Simulation summary

When WAl3 (Fmmm, No. 69) is calculated with HSE, the average DOS within approximately ±0.4 eV of the Fermi level is 0.543 states/eV per atom.
When Nb9Bi2S16 (C2/m) (far pair) is calculated with r²SCAN+D3(BJ), the average DOS within approximately ±0.4 eV of the Fermi level is 0.476 states/eV per atom and the energy of the pair relative to the two isolated defects is 0.135 eV.
We ran r²SCAN+rVV10 on VW2CN2 (P-6m2, No. 187) and found that its average DOS within approximately ±0.4 eV of the Fermi level is 0.355 states/eV per atom.
We ran HSE on Li2MnZrSe4 (P2/m, No. 10) (remark: not the ground state) and found that its average DOS within approximately ±0.4 eV of the Fermi level is 0.019 states/eV per atom and its largest on-site spin moment is 4.591 Bohr magnetons.
When a Mo dopant on a W site (Mo_{W}) in ZrWCoSi2 (I-4m2, No. 119) (1 in 5) is calculated with HSE, the average DOS within approximately ±0.4 eV of the Fermi level is 0.379 states/eV per atom, the spin polarization ratio near the Fermi energy is 2.76 %, the net spin magnetisation per cell is 11.84 Bohr magnetons and the largest on-site spin moment is 1.865 Bohr magnetons.
We ran r²SCAN on V4AuC2S (P-6m2) and found that its average DOS within approximately ±0.4 eV of the Fermi level is 0.634 states/eV per atom.
When V2Al3 (P4/m, No. 83) is calculated with HSE, the average DOS within approximately ±0.4 eV of the Fermi level is 0.434 states/eV per atom.
We ran HSE on a neutral Au vacancy (V_{Au}) (next to 8 Au and 6 Mg) in Mg2Au4Sn (C2/m, No. 12) (42-atom cell) and found that its average DOS within approximately ±0.4 eV of the Fermi level is 0.256 states/eV per atom.
We ran GGA-PBEsol on W2Ru5Co (Amm2) and found that its average DOS within approximately ±0.4 eV of the Fermi level is 0.917 states/eV per atom.
When CoNiPt2Se8 (P1, No. 1) is calculated with rVV10, the average DOS within approximately ±0.4 eV of the Fermi level is 0.378 states/eV per atom and the ΔE_mix vs. P1 CoPtSe4 and P1 NiPtSe4 is -4.752 meV per atom.
When a neutral vanadium-on-Fe antisite in V6MoFe (Pm-3, No. 200) (32-atom cell) is calculated with r²SCAN, the average DOS within approximately ±0.4 eV of the Fermi level is 1.088 states/eV per atom.
We ran MS1 on a neutral Te vacancy in HfTiSe2Te2 (P-3m1) (54-atom cell) and found that its average DOS within approximately ±0.4 eV of the Fermi level is 0.478 states/eV per atom.
We ran optB86b-vdW on Y2Rh3Si (P63/mmc) and found that its average DOS within approximately ±0.4 eV of the Fermi level is 0.522 states/eV per atom.
We ran HSE12 on La3Pt3Ge (P-1, No. 2) and found that its average DOS within approximately ±0.4 eV of the Fermi level is 0.561 states/eV per atom.
We ran GGA-PBEsol on a neutral In vacancy (V_{In}) (site 2 of 2) in AgCuIn4 (Fmmm, No. 69) (24-atom cell) and found that its average DOS within approximately ±0.4 eV of the Fermi level is 0.391 states/eV per atom.
When a Pt dopant on a vanadium site (Pt_{V}) in B2 VRu (1 in 16) is calculated with GGA-PBEsol, the average DOS within approximately ±0.4 eV of the Fermi level is 1.216 states/eV per atom.